Calculated properties

According to SevenNet-0 (machine-learned potential), triclinic MgHgIn₂F₁₀ (#2) has a K0 of 27 GPa.
According to PBEsol, monoclinic Cs₂KAc₃Te₆ (#12) has a K0 of 25 GPa.